Calculated properties

Within r2SCAN meta-GGA, interstitial O at the Σ3 (112)[1-10] symmetric tilt grain boundary in CsCl-type NiAl (1.24 solute atoms per nm²) is found to have a nearest-neighbor O-Al distance (shortest) of 1.79 Å, a nearest-neighbor O-Ni distance (shortest) of 1.96 Å, a QTAIM (Bader) atomic charge of the O solute of -1.75 e and a grain boundary expansion relative to the clean boundary, measured along the boundary normal of 0.08 Å.